[r2SCAN+rVV10] bare W(110), Mo(CO)6 adsorbed on a full inhibitor layer of trimethoxy(phenyl)silane (bound by SiPh(OMe)3 → SiC9H13O3* + ½ H2; 1.3 per nm²), less one molecule per cell,, 1.48 nm² cell (remark: the adsorbed molecule has taken so much charge that it has all but reacted): shortest distance from the molecule's C to the surface's W = 2.07 Å, height of the precursor's Mo above the undisturbed layer's top heavy atom = -2.8 Å, net Bader charge of the adsorbed molecule = -3.79 e